DFT results

## NbZrTaO₆ [P3m1, no. 156]
MACE-MPA-0 (machine-learned potential) results
GH: 75.31 GPa
Young's modulus (Voigt–Reuss–Hill average): 206.3 GPa
second-order elastic constant C11: 372.0 GPa
second-order elastic constant C12: 194.9 GPa
second-order elastic constant C13: 233.7 GPa
second-order elastic constant C33: 312.3 GPa

## ordered ZrS₁.₅Se₀.₅ [P3m1, no. 156]
MACE-MPA-0+D3(BJ) (machine-learned potential) results
GH: 19.88 GPa
Young's modulus (Voigt–Reuss–Hill average): 51.38 GPa
second-order elastic constant C11: 133.3 GPa
second-order elastic constant C12: 26.91 GPa
second-order elastic constant C13: 11.47 GPa
second-order elastic constant C33: 49.89 GPa

## Cd2SeTe [P3m1]
bond-order (force field) results
GH: 17.53 GPa
Young's modulus (Voigt–Reuss–Hill average): 46.10 GPa
second-order elastic constant C11: 61.52 GPa
second-order elastic constant C12: 28.94 GPa
second-order elastic constant C13: 29.59 GPa
second-order elastic constant C33: 75.66 GPa

## ScInGaN₃ [P3̄m1, no. 164]
PET-OMAD-S (machine-learned potential) results
GH: 102.7 GPa
Young's modulus (Voigt–Reuss–Hill average): 260.9 GPa
second-order elastic constant C11: 356.9 GPa
second-order elastic constant C12: 132.2 GPa
second-order elastic constant C13: 86.62 GPa
second-order elastic constant C33: 379.5 GPa